Calculated properties

HSE06+SOC predicts that monoclinic ordered Ba₀.₂Ca₀.₈Te (C2/m) has an intrinsic carrier density at 900 K of 3.7e+14 cm⁻³. DFT-r2SCAN predicts that hexagonal Y₂AgAuO₄ (P-6m2) has an averaged Ag self-IFC of 132 N/m, an averaged Y self-IFC of 216 N/m, an averaged Au self-IFC of 176 N/m and an averaged O self-IFC of 184 N/m. DFT-HSE06 predicts that rhombohedral Al₂CO (R-3m) has a high-frequency dielectric constant of 5.27, a refractive index of 2.30, a birefringence δ of 0.129, an optical reflectivity at photon energies below E_g of 0.155 and an electronic polarizability of 5.56 Å³ per formula unit. In experiments on Al2CO (hexagonal, P63mc), the refractive index is 2.11 (at 589 nm, in the basal plane). r2SCAN and r2SCAN+rVV10 predicts that trigonal Ge₃Te₂Se (P3m1) (remark: signs depend on the cell's orientation) has an electro-optic tensor element r51 of 30.7 pm/V, an electro-optic tensor element r22 of -13.8 pm/V, an electro-optic tensor element r13 of 7.59 pm/V and an electro-optic tensor element r33 of 6.32 pm/V. HSE06+SOC predicts that mobile holes (h⁺) in tetragonal Sr₂CuInO₃S (P4/nmm) has a 300 K Seebeck coefficient when doped to 1e+18 carriers per cubic centimeter of 599 uV/K, a 300 K Seebeck coefficient when doped to 1e+19 carriers per cubic centimeter of 401 uV/K, a 300 K Seebeck coefficient when doped to 1e+20 carriers per cubic centimeter of 205 uV/K and a 300 K Seebeck coefficient when doped to 1e+21 carriers per cubic centimeter of 41 uV/K. DFT-r2SCAN predicts that monoclinic ZrGe₂O₆ (C2/c) has a calculated energy band gap of 4.84 eV. DFT-r2SCAN predicts that trigonal BaSr₂MgSi₂O₈ (P-3m1) has a high-frequency dielectric constant of 3.14, a vibrational part of the static dielectric constant of 12.4, a refractive index of 1.77, a birefringence δ of 0.039, an optical reflectivity at photon energies below E_g of 0.078 and an electronic polarizability of 18.3 Å³ per formula unit. DFT-r2SCAN gives cubic HfFeRhAl (F-43m) (at a temperature of 600 K) a phonon frequency below which 50% of the heat is carried of 68 1/cm and a phonon frequency below which 90% of the heat is carried of 139 1/cm.